Calculated properties

rev-vdW-DF2 gives subsurface interstitial Si under the ferromagnetic Ni(100) surface (1.8 Si atoms/nm², most stable site 2.15 to 4.3 Å deep) (remark: metastable, as a structure with a displaced host atom lies over 1 eV lower) a largest displacement of a host atom of 0.70 Å and a strain energy of the host lattice of 3.47 eV.
rev-vdW-DF2 gives the transition state for O diffusion into the ferromagnetic Co(0001) surface (most weakly held atom of an adsorbed O layer, 4.2 atoms per nm² (2 per cell), remainder left on the surface, between the shallow (≤ 2.15 Å) and deeper (2.15–4.3 Å) minima, both lowest-energy sites) a largest displacement of a host atom (in the cell, from all its O atoms together) of 0.32 Å and a strain energy of the host lattice (in the cell, from all its O atoms together) of 1.88 eV.
rev-vdW-DF2 predicts that H in a subsurface interstitial site of stepped Ir(211) (least strongly bound atom of the H adlayer (15.1 nm⁻², 11 per cell), lowest-energy site at a depth of up to 2.15 Å, other adatoms remaining on the surface) has a largest displacement of a host atom (in the cell, from all its H atoms together) of 0.17 Å and a strain energy of the host lattice (in the cell, from all its H atoms together) of 0.47 eV.
rev-vdW-DF2 predicts that subsurface interstitial B under the Si-terminated PtSi(011) surface (axes b < a < c, 1.3 B atoms/nm², most stable site 2.37 to 4.73 Å deep) (remark: a host atom moved far off its site) has a largest displacement of a host atom of 1.41 Å and a strain energy of the host lattice of 2.50 eV.